Formula	Symmetry	System	Functional	Calculated energy band gap [eV]
HgPbTe2	R-3m, No. 166	-	revTPSS	0.00
AlIn2As3	Cc, No. 9	+2% biaxial strain in the (010) plane, other dimensions held	HSE06@PBE	0.71